initially clean asymmetric-dimer Si(100)-p(2×2) with Cl added to a coverage of 10.2 × 10¹⁴ atoms/cm², recoil ejection of Cl from the surface, kick along the outward normal to the Cl atom, which has 1 Cl-Si bond to the surface and is outermost, 1.18 nm² cell at 0 K, one trajectory after a recoil of 3.683 eV, the departing fragment being the kicked atoms with any ligands that hung on them, less any that have broken away by r²SCAN molecular dynamics → departing fragment's kinetic energy normal to the surface at 13.4 fs 3.00 eV, departing fragment's kinetic energy normal to the surface at 25.2 fs 2.01 eV, departing fragment's kinetic energy normal to the surface at 46.36 fs 0.61 eV, departing fragment's kinetic energy normal to the surface at 81.38 fs 0.44 eV, departing fragment's kinetic energy normal to the surface at 152.93 fs 0.19 eV, departing fragment's kinetic energy normal to the surface at 220.49 fs 0.11 eV
fluorinated monoclinic HfO2(001), with 7.6 bridging F per nm², then modified (added HF: 0.9 per nm²), recoil ejection of HfF from the surface, single trajectory, 14.12 eV kick to the whole HfF group along the outward normal (4 Hf-O and 2 Hf-F surface bonds, Hf 1.74 Å below the topmost atom), 1.06 nm² cell at 0 K, fragment taken as the kicked atoms with the ligands they carried, less any lost on the way by r²SCAN molecular dynamics (remark: may be off, as the trajectory didn't conserve energy well) → departing fragment's kinetic energy normal to the surface at 155.8 fs 1.90 eV, departing fragment's kinetic energy normal to the surface at 193.3 fs 2.04 eV, departing fragment's kinetic energy normal to the surface at 226.3 fs 2.36 eV, departing fragment's kinetic energy normal to the surface at 259.3 fs 2.27 eV, departing fragment's kinetic energy normal to the surface at 295.3 fs 1.71 eV, departing fragment's kinetic energy normal to the surface at 337.29 fs 1.19 eV
fluorinated rutile GeO2(110), with 5.6 terminal F and 5.6 bridging F per nm², recoil ejection of GeF from the surface, GeF (bridging ligands included) given a 18.0 eV kick normal to and out of the surface, 4 Ge-O, 1 Ge-F and 1 F-Ge bonds to the surface, Ge lying 1.96 Å below the top atom, 1.07 nm² lateral cell, 0 K, one MD run, desorbing fragment = kicked atoms with retained ligands, minus any that broke loose by r²SCAN molecular dynamics → departing fragment's kinetic energy normal to the surface at 101.33 fs 2.12 eV
clean monoclinic ZrO₂(-111) surface, recoil ejection of Zr from the surface, kick along the outward normal to the Zr atom, which has 6 Zr-O bonds to the surface and lies 0.90 Å below the highest atom, 1.33 nm² cell at 0 K, one trajectory after a recoil of 18.23 eV, the departing fragment being the kicked atoms with any ligands that hung on them, less any that have broken away by r²SCAN molecular dynamics → departing fragment's kinetic energy normal to the surface at 8.68 fs 16.38 eV, departing fragment's kinetic energy normal to the surface at 18.25 fs 13.17 eV, departing fragment's kinetic energy normal to the surface at 27.19 fs 10.21 eV, departing fragment's kinetic energy normal to the surface at 39.89 fs 6.45 eV, departing fragment's kinetic energy normal to the surface at 55.11 fs 3.56 eV, departing fragment's kinetic energy normal to the surface at 77.9 fs 1.78 eV